Formula & Symmetry & Method & Magnetization M [μB/atom] \\
\hline
Zr2ZnB2 & P-6m2 & PBE & 0.00 \\
orthorhombic KH$_{2}$AsO$_{4}$ & - & HSE06 & 0.00 \\